Calculated properties

- Cu11V6O26 (space group P-1): r2SCAN+U share of the positive part of the expansion at 300 K that modes with a negative Grüneisen parameter cancel, by r2SCAN+U 1 %, mean linear thermal expansion at 300 K in the full quasi-harmonic approximation by r2SCAN+U 9.4 10⁻⁶/K, product of Young's modulus and the square of r2SCAN+U's mean linear expansion at 300 K 9.6 J/(m³ K²)
- Ba3NiTa2O9 (space group P-3m1): r2SCAN+U share of the positive part of the expansion at 300 K that modes with a negative Grüneisen parameter cancel, by r2SCAN+U 0.00 %, mean linear thermal expansion at 300 K in the full quasi-harmonic approximation by r2SCAN+U 9.7 10⁻⁶/K
- KMnBr3 (space group Pnma): r2SCAN+U+rVV10 share of the positive part of the expansion at 300 K that modes with a negative Grüneisen parameter cancel, by r2SCAN+U 0.00 %, product of Young's modulus and the square of r2SCAN+U's mean linear expansion at 300 K with dispersion forces 28.4 J/(m³ K²)
- NiVF6 (space group R-3): r2SCAN+U share of the positive part of the expansion at 300 K that modes with a negative Grüneisen parameter cancel, by r2SCAN+U 0.00 %, mean linear thermal expansion at 300 K in the full quasi-harmonic approximation by r2SCAN+U 24.6 10⁻⁶/K, highest thermal expansion in any direction at 300 K by r2SCAN+U 39.1 10⁻⁶/K, lowest thermal expansion in any direction at 300 K by r2SCAN+U -2.7 10⁻⁶/K, thermal expansion along the least expanding axis at 300 K by r2SCAN+U -2.7 10⁻⁶/K